DFT results

1. Ba₃SiO [Pnma]: DFT (r2SCAN) crystallographic density D_x 4.90 g/cm^3, decomposition energy (negative if stable) -28 meV per atom, cohesive energy E_c 4.13 eV atom⁻¹